Simulation summary

low-density a-InGaZnO4 (ρ = 5.53 g/cm³), Ga atom (bonded to 4 O; 3.79 Å from the defect) at an O vacancy (charge 0; the missing O was bonded to 1 Ga and 3 Zn; nearest metals Zn at 1.7 Å, Ga at 1.8 Å, Zn at 2.2 Å, Zn at 3.3 Å and Zn at 3.5 Å)
functional: HSE06 on r2SCAN geometries
remark: such values missed their lab check; a learned potential made the glass
⁷¹Ga quadrupole coupling C_Q (eQV_zz/h): 12.5 MHz